Computed values

At the r²SCAN level, Cu2B2Se3S (C2) shows a m* of holes at 20° from the normal to (001) of 0.24 m_0, a b-axis hole effective mass of 0.61 m_0 and a hole effective mass at 20° from the a axis of 2.7 m_0. At the r2SCAN+U level, monoclinic Pa2Mn3O8 (C2/m) shows a hole effective mass along a direction 25° from [101] of 8.2 m_0, a hole effective mass along a direction 18° from [10−1] of 11 m_0 and a b-axis hole effective mass of 12 m_0. According to r2SCAN+U+rVV10, C4H14N2O10S2V (P-1) has a m*_h,a of 4.0 m_0. According to r²SCAN, orthorhombic TaCa2N3 (Cmc2_1) has a c-axis hole effective mass of 2.6 m_0, a m*_h,a of 5.1 m_0 and a b-axis hole effective mass of 9.7 m_0. At the r2SCAN+rVV10 level, monoclinic SnYbBr4 (P2/m) shows a b-axis hole effective mass of 15 m_0. According to r2SCAN+rVV10, triclinic C13H12Br2N4OZn (P-1) has a hole eff. mass (7° from c) of 2.5 m_0, a m_h* (14° from b) of 15 m_0 and a hole effective mass at 10° from the a* axis of 34 m_0. According to r2SCAN+rVV10, KYCuBr6 (C2) has a b-axis hole effective mass of 16 m_0 and a hole effective mass at 12° from the a axis of 20 m_0. According to r²SCAN, trigonal CdAgLaAs2 (P3m1) has an in-plane (ab) hole effective mass of 0.26 m_0 and a c-axis hole effective mass of 0.75 m_0. At the r2SCAN+rVV10 level, monoclinic BiSbF8 (P2_1/m) shows a b-axis hole effective mass of 2.4 m_0 and a c-axis hole effective mass of 8.3 m_0. At the r2SCAN+rVV10 level, orthorhombic PuAgCsTe3 (Cmcm) shows a c-axis hole effective mass of 0.98 m_0 and a m*_h,a of 1.4 m_0. At the r²SCAN level, monoclinic PdCaF4 (P2_1/c) shows a hole effective mass at 11° from the a* axis of 4.2 m_0, a hole eff. mass (11° from c) of 7.8 m_0 and a b-axis hole effective mass of 8.3 m_0. According to r2SCAN+U, hexagonal Mn3Zn2O8 (P6_3mc) has an in-plane (ab) hole effective mass of 3.8 m_0 and a c-axis hole effective mass of 3.7 m_0.